DFT results

Si(100)-(2×1) with the dangling bond of every dimer atom saturated by one H, Cl atom (bonded to Si of the surface) of reacted SnCl4 (split into Cl3Sn (on Si) and Cl (on Si)), coverage 0.85 per nm²
functional: r²SCAN+rVV10
remark: other products may be lower
r(Cl_ads–Si_surf): 2.06 Å
z − z(top heavy atom of the adsorbate-free surface): 1.6 Å

bare Ir(111), Cl atom (in Cl2Si; bonded to Si) of reacted SiHCl3 (split into Cl2Si (on Ir), H (on Ir) and Cl (on Ir)), coverage 0.98 per nm²
functional: r²SCAN+rVV10
remark: other products may be lower
r(Cl-Si): 2.04 Å
z − z(top heavy atom of the adsorbate-free surface): 3.6 Å

bare CoSi2(111), ending in a Si-Co-Si trilayer, Cl atom (bonded to Si and Co of the surface) of reacted BCl3 (split into BCl2 (on Co and Si) and Cl (on Co and Si)), coverage 0.91 per nm²
functional: r²SCAN+rVV10
remark: other products may be lower
r(Cl_ads–Si_surf): 2.18 Å
r(Cl_ads–Co_surf): 2.37 Å
z − z(top heavy atom of the adsorbate-free surface): 1.7 Å

adsorbate-free β-Si3N4(0001), Cl atom (bonded to Si of the surface) of reacted SiCl4 (split into Cl3Si (on N and Si) and Cl (on Si)), coverage 0.67 per nm²
functional: r²SCAN+rVV10
remark: the surface is metastable, as it has a lower form; other products may be lower
r(Cl_ads–Si_surf): 2.02 Å
z − z(top heavy atom of the adsorbate-free surface): 1.4 Å

gaseous chlorotrimethylsilane (SiMe3Cl), Cl atom (bonded to Si), isolated molecule
functional: r²SCAN+rVV10
r(Cl-Si): 2.08 Å

bare (0001) surface of α-Al2O3, Cl atom (in Cl3Si; bonded to Si; one of 2 alike) of reacted SiCl4 (split into Cl3Si (on Al and O) and Cl (on Al)), coverage 0.73 per nm²
functional: r²SCAN+rVV10
remark: other products may be lower
r(Cl-Si): 1.99 Å
z − z(top heavy atom of the adsorbate-free surface): 2.7 Å

amorphous InGaZnO4 surface at a coverage of 6.9 OH per nm², Cl atom (bonded to Si, and to Zn of the surface) of intact adsorbed Si2Cl6, coverage 0.86 per nm²
functional: r²SCAN+rVV10
remark: one small patch, and a learned potential made the glass; the surface is metastable, as it has a lower form; at best metastable, as a reacted form is lower; a bond of the surface opens
r(Cl-Si): 2.26 Å
r(Cl_ads–Zn_surf): 2.56 Å
z − z(top heavy atom of the adsorbate-free surface): 0.8 Å

bare Cu(111), Cl atom (bonded to Si; one of 2 alike) of intact adsorbed SiCl2, coverage 1.14 per nm²
functional: r²SCAN+rVV10
remark: at best metastable, as a reacted form is lower
r(Cl-Si): 2.08 Å
z − z(top heavy atom of the adsorbate-free surface): 3.2 Å

bare W(110), Cl atom (bonded to Si, and to W of the surface; one of 3 alike) of intact adsorbed SiHCl3, coverage 0.88 per nm²
functional: r²SCAN+rVV10
remark: at best metastable, as a reacted form is lower
r(Cl-Si): 2.05 Å
r(Cl_ads–W_surf): 2.80 Å
z − z(top heavy atom of the adsorbate-free surface): 2.8 Å

clean RuAl(110) surface, Cl atom (in Cl2Si; bonded to Si, and to Ru of the surface) of reacted SiCl4 (split into Cl2Si (on Ru) and 2 × Cl (on Al and Ru)), coverage 1.00 per nm²
functional: r²SCAN+rVV10
remark: other products may be lower
r(Cl-Si): 2.15 Å
r(Cl_ads–Ru_surf): 2.56 Å
z − z(top heavy atom of the adsorbate-free surface): 2.6 Å

(101) surface of α-cristobalite SiO2 with a single-silanol density of 4.9 nm⁻², Cl atom (bonded to Si; accepting an H bond from O; one of 2 alike) of intact adsorbed SiCl2, coverage 0.61 per nm²
functional: r²SCAN+rVV10
remark: at best metastable, as a reacted form is lower
r(Cl-Si): 2.17 Å
H···acceptor distance of the hydrogen bond accepted from O: 2.23 Å
z − z(top heavy atom of the adsorbate-free surface): 2.1 Å